{"formula": "As substituting for Si at the Σ3 (111)[1-10] symmetric tilt grain boundary in diamond-cubic Si", "case": "substituting on the most compressed Si site, charge +1, one solute atom per 1.16 nm²", "xc": "r2SCAN meta-GGA", "remark": "not checked against measurements; no finite-size charge correction", "energy change on moving the solute from a substitutional site in bulk Si to the segregation site [eV]": 0.01}